[r2SCAN] YRhWO6 (#4): formation energy = -2.4 eV per atom